Simulation summary

Compound; Symmetry; System; Theory; Remark; Result
monoclinic HfO2; P2_1/c; Au_Hf defect, spin-polarized, total moment 1 μB at charge state -4 and 0 μB at charge state -5; DFT (r2SCAN); "it has rearranged away from the named sites; one charge is never the lowest (negative U); an unsure charge correction; the host also self-traps holes; such barriers missed their lab check, and real ones can be far lower"; "height of the crossing point above the initial-state minimum in the configuration coordinate diagram, hole capture at q = -5 2.22 eV; Marcus hole-capture barrier, q = -5 0.95 eV"
α-cristobalite SiO2(101) with 4.9 Si-H per nm²; -; reaction Si-H* + HfCl4 → Si-Cl* + HfHCl3, 1.63 nm² cell; ωB97M-V//r2SCAN+rVV10; not checked against measurements; "reaction energy before product desorption, relative to the separated reactants 0.37 eV; reaction energy from the separated reactants to the separated products 0.96 eV; reaction energy for desorption of the gaseous product 0.59 eV"
Ce-substituted Pbca Hf0.5Zr0.5O2 (antipolar orthorhombic), Ce/(all cations) = 6.25%; -; epitaxially strained to the (111) plane of the polar phase at 0% biaxial strain, in its own lowest-energy orientation, single Hf15Zr15Ce2O64 SQS; HSE06 on r2SCAN+rVV10 geometries; not checked against measurements; ΔE vs. polar Pca21 film -6.0 meV per formula unit
Hf; P6_3/mmc; bound vacancy–oxygen pair, oxygen uptake from H2O with H2 evolution, at a site bordered by 5 Hf, counting the cost of creating the vacancy; r2SCAN+rVV10 on rescaled r2SCAN geometries; "not checked against measurements; a site further from the vacancy may bind it more"; "solution energy without ZPE correction -1.06 eV; zero-point-corrected dissolution energy (zero-point term from r²SCAN) -1.29 eV"
wurtzite GaN doped with 33.3% Y on the cation sites; -; (0001) thin film under +3% biaxial strain, one quasirandom Ga32Y16N48 supercell, monodomain state; DFT-PBEsol; the same calculation in r2SCAN+rVV10 missed its lab check; piezoelectric modulus d33,f of a laterally clamped film along the surface normal 12.72 pm/V
Pb2ZrTiO6; R3m; F on O's site, on the 9b site with 1 Ti + 1 Zr neighbours at a mean 2.05 Å, in the growth that favours it most, with chemical potentials relative to the elements of -3.87 eV for F and -2.49 eV for O; r2SCAN with HSE06 band edges + a polaron self-interaction correction; "not converged with the cell's size; not checked against measurements"; formation energy (charge 0, Fermi level at VBM) 1.29 eV
clean (110) surface of InP following HF adsorption to a coverage of 4.1 molecules/nm²; -; removal of one surface atom as PF3(g), surface unit cell of 1.47 nm²; HSE06//r2SCAN+rVV10; "not checked against measurements; a rebuilt layer, which a real surface needn't reach; an upper bound"; minimum removal energy over the sites sampled, any ligands coming from the surface 1.82 eV
Au monomer at a close-packed step on Cu(100); -; -; transition-state theory on RPBE with r2SCAN+rVV10's prefactor; "the same calculation in r2SCAN+rVV10 missed its lab check on barriers; the prefactor is assumed, and may be tenfold off"; "push-out rate per path for descending the step at 25 °C 5.2 s⁻¹; push-out rate per path for descending the step at 100 °C 1100 s⁻¹; push-out rate per path for descending the step at 250 °C 510000 s⁻¹; push-out rate per path for descending the step at 400 °C 1.5e+07 s⁻¹"